{"formula": "methyl-functionalized amorphous SiO₂ (model of SiOCH) with 2.8 Si-CH₃/nm² and 1.4 OH/nm²", "case": "reaction OH* + MeSH → SMe* + H2O (MeSH = methanethiol), 10 Pa gas pressure, 1.45 nm² cell", "xc": "transition-state theory on ωB97M-V//r2SCAN+rVV10", "remark": "r2SCAN+rVV10 missed its lab check on sticking probabilities; one patch of a glass that a learned potential made; the slab may have a lower form; with estimated vibrations", "Arrhenius activation energy of the reaction from the adsorbed state (250 °C) [eV]": 1.69, "log10 of the rate constant of the reaction from the adsorbed state in s⁻¹ (250 °C)": -5.1, "log10 of the reverse rate constant in s⁻¹ (250 °C)": 3.2, "log10 of the reaction probability per collision (250 °C)": -16.5}
{"formula": "clean TiN(100)", "case": "reaction MoCp2H2 → MoH2(C5H5)* + C5H5* (MoCp2H2 = bis(cyclopentadienyl)dihydridomolybdenum) at a full inhibitor layer of acetylacetone (enol) (bound by Hacac → C5H7O2* + ½ H2; 3.4 per nm²), less one molecule per cell,, 10 Pa gas pressure, 1.78 nm² cell", "xc": "transition-state theory on optB88-vdW//r2SCAN+rVV10", "remark": "not checked against measurements; a structure isn't fully relaxed; from a constrained structure, not a true saddle; its electronic state is in doubt; with estimated vibrations", "Arrhenius activation energy of the reaction from the adsorbed state (250 °C) [eV]": 3.70, "log10 of the rate constant of the reaction from the adsorbed state in s⁻¹ (250 °C)": -23.3, "log10 of the reaction probability per collision (250 °C)": -35.2}
{"formula": "bare Ru(0001) surface", "case": "reaction HfCp(OMe)3 → C8H13HfO3* + H* (by C-H scission; HfCp(OMe)3 = (cyclopentadienyl)trimethoxohafnium) at a full inhibitor layer of aniline (bound by aniline → C6H6N* + ½ H2; 1.9 per nm²), 10 Pa gas pressure, 1.57 nm² cell", "xc": "transition-state theory on r2SCAN+rVV10", "remark": "not checked against measurements; with estimated vibrations", "Arrhenius activation energy of the reaction from the adsorbed state (250 °C) [eV]": 0.48, "log10 of the prefactor of the reaction from the adsorbed state in s⁻¹ (250 °C)": 13.1, "log10 of the rate constant of the reaction from the adsorbed state in s⁻¹ (250 °C)": 8.5, "log10 of the reverse rate constant in s⁻¹ (250 °C)": 5.4, "log10 of the reaction probability per collision (250 °C)": -2.4}
{"formula": "amorphous Si₃N₄ surface with 4.3 NH₂ nm⁻² and 4.3 NH nm⁻²", "case": "reaction [C2H3O2]* + Hf(MeCp)2Me2 → Me* + [C2H3O2]Hf(MeCp)2Me (Hf(MeCp)2Me2 = dimethylbis(methylcyclopentadienyl)hafnium) at a full inhibitor layer of acetic acid (bound by AcOH + NH2* → C2H3O2* + NH3; 4.3 per nm²), 10 Pa gas pressure, 1.16 nm² cell", "xc": "transition-state theory on rev-vdW-DF2//r2SCAN+rVV10", "remark": "not checked against measurements; an unconfirmed saddle; its edge-sharing tetrahedra may be unusually reactive; one patch of a glass that a learned potential made; the slab has a lower form; with estimated vibrations", "Arrhenius activation energy of the reaction from the adsorbed state (250 °C) [eV]": 2.47, "log10 of the rate constant of the reaction from the adsorbed state in s⁻¹ (250 °C)": -12.6, "log10 of the reverse rate constant in s⁻¹ (250 °C)": -18.0, "log10 of the reaction probability per collision (250 °C)": -24.0}